DFT results

Compound  Symmetry  experiment  Theory  Remark  Total magnetic moment per atom [μB/atom]
γ-TiAl  P4/mmm  -  LAK  in its own antiferromagnetic order  0.00
pyrophanite (MnTiO3)  R-3  -  B3LYP  in its own antiferromagnetic order  0.00
CoBr2  P-3m1  -  revPBE  it relaxed far from the starting structure; in its own antiferromagnetic order  0.00
LaTi2Al20  Fd-3m  -  PBE0  -  0.00
inverse spinel CoGa2O4  Imma  -  vdW-DF2  in its own antiferromagnetic order  0.00
Ti2AlC MAX phase  -  -  RPBE  -  0.00
ErFeO3  Pnma  -  r²SCAN+D3  in its own antiferromagnetic order; 4f moments left out  0.00
Heusler Co2TiAl  -  saturation moment per atom = 0.175 μB (L2_1)  LAK  in its own antiferromagnetic order  0.00
scacchite (MnCl2)  -  -  HSE06 hybrid DFT  in its own antiferromagnetic order  0.00
VOCl  Pmmn  -  r²SCANh  in its own antiferromagnetic order  0.00
rock-salt EuTe  Fm-3m  -  DFT (PBE)  -  3.50
Magnéli phase V5O9  -  -  PBE+D3  -  0.50
NdFeO3  Pnma  -  revPBE+D3  in its own antiferromagnetic order; 4f moments left out  0.00
CsGdCdSe3  Cmcm  -  DFT-LDA  in its own antiferromagnetic order  0.00
GdScO3  Pnma  -  AM05  in its own antiferromagnetic order  0.00
CoB  Pnma  -  DFT (PBE)  -  0.00